Task: estimate the r²SCAN on HSE06 geometries result for a Nb-for-Hf substitution paired with a La-for-Hf substitution in baddeleyite-type HfO₂ (charge +2, spin 1, about C1 symmetry, nucleus: Nb with 7 O at 1.87 to 2.27 Å, part of the defect, 7.77 Å from the atom with the most spin) (remark: transition-metal guests' couplings missed their lab check; in a test radical the isotropic part was over 25% off the all-electron value).
Answer: isotropic ⁹³Nb hyperfine coupling a -0.11 MHz and axial ⁹³Nb hyperfine coupling b (A∥ = a + 2b) 0.09 MHz